rhombohedral Ge₃NO₄F₃ (R3, #146)
functional: r²SCAN+rVV10
calculated min. direct gap: 2.103 eV

orthorhombic Y₂ScIrIn₃Sn₂ (Amm2, #38)
functional: DFT (PBEsol)
DOS within ~0.2 eV of EF: 0.283 states/eV per atom
Voigt–Reuss–Hill shear modulus: 48.55 GPa
isotropic Young's modulus in the Voigt–Reuss–Hill (VRH) scheme: 121.7 GPa
Hill-averaged Poisson ratio: 0.254
longitudinal sound velocity vl (polycrystalline): 4.268 km s⁻¹
aggregate shear-wave velocity VS: 2.452 km s⁻¹

GeBiSbSe₄, freestanding sheet
functional: HSE06@PBE
EA: 4.62 eV

rhombohedral SbGa₄PAs₄ (R3m, #160)
functional: GFN1-xTB (tight binding)
cell volume per atom: 24.7 A^3/atom

rhombohedral Sc₄Ag₂AuAl (R3̄m, #166)
functional: HSEsol+SOC
DOS within ~0.2 eV of EF: 0.520 states/eV per atom

orthorhombic RuAgPtNiAl₄ (Pmmm, #47)
functional: DFT (PBEsol)
formation energy per atom: -0.62 eV atom⁻¹

monoclinic ZrTiO₄ (P2/c, #13)
functional: r2SCAN meta-GGA
a-axis length: 4.907 Å
cell parameter along the b axis: 5.190 Å
c lattice constant: 5.053 Å
ρ: 5.286 g/cm^3
mean nearest-neighbour (NN) spacing: 1.930 Å
β (conventional cell): 97.41 deg
measured: ZrTiO4 (orthorhombic, Pbcn): density = 5.15 g/cm³ (theoretical density from unit cell)

trigonal InGa₂Al₃As₆ (P3m1, #156), +1.6% [112̄0] uniaxial strain
functional: HSE06 hybrid DFT
calculated min. direct gap: 1.264 eV
hole effective mass mh* harmonically averaged over directions: 0.270 m0
strain energy Es: 1.355 meV/atom
axial stress under uniaxial loading (tensile positive): 1.528 GPa

cubic CO₂ (Pa3̄, #205)
functional: DFT-LDA
energy relative to the P42/mnm phase: -7.89 meV/atom

Pt3PdCo4 (P4mm), no spin
functional: r2SCAN meta-GGA
DOS within ~0.2 eV of EF: 2.221 states/eV per atom

hexagonal TiCoGe (P6̄2m, #189)
functional: WC
net magnetization: 0.05 μB/atom

trigonal CsKTeSe (P3m1, #156), +1.2% [112̄0] uniaxial strain
functional: r2SCAN meta-GGA
calculated bandgap: 0.93 eV

rhombohedral ScCuOS (R3̄m, #166)
functional: SevenNet-0 (machine-learned potential)
remark: without LO-TO splitting
ω_max(Γ): 490 cm-1

Cs2CuRhF6 (Fm-3m)
functional: HLE17
remark: doubtful
hole effective mass mh* harmonically averaged over directions: 2.540 m0

hexagonal Zn₄GaAlO₇ (P6₃/mmc, #194)
functional: DFT (PBEsol)
formation energy per atom: -1.87 eV atom⁻¹

monoclinic ZrTeSe₄ (C2/m, #12), (100) in-plane biaxial strain of -1.5%
functional: DFT-LDA
effective mass of electrons: 0.10 m0

tetragonal RhCo₂Ir₂Al₅ (P4/mmm, #123)
functional: MACE-MPA-0 (machine-learned potential)
cell volume per atom: 12.8 A^3/atom

tetragonal La₂Li₃AlSn₄ (P4̄m2, #115)
functional: HSE06 hybrid DFT
DOS within ~0.2 eV of EF: 0.097 states/eV per atom

tetragonal Na₂I₃BrF₂ (I4mm, #107)
functional: DFT (PBEsol)
calculated bandgap: 0.72 eV

tetragonal Sc₅Pt₄Li (P4/mmm, #123), under biaxial strain of -2.4% in the (001) plane, other dimensions fixed
functional: DFT (PBEsol)
remark: doubtful
strain energy Es: 19.34 meV/atom

cubic V₂Ti₂O₇ (Fd3̄m, #227)
functional: N12
calculated bandgap: 0.00 eV

monoclinic Cu₄BeZnGe₂Se₆Te₂ (Pm, #6), (001) in-plane biaxial strain of +0.8%
functional: PET-OMat-S (machine-learned potential)
strain energy Es: 1.033 meV/atom
average in-plane normal stress (+ tensile, − compressive): 0.902 GPa

tetragonal Al₄Ni₃Ag (P4̄m2, #115)
functional: EAM (force field)
min. optical phonon freq. at Γ (imag. as negative): 107.0 cm-1

cubic Cr₆InP (Pm3̄, #200), at the lattice parameters of Cr₆AlP
functional: r2SCAN meta-GGA
remark: doubtful
mean nearest-neighbour (NN) spacing: 2.143 Å
mean distance between the indium site and the 12 closest atoms: 2.564 Å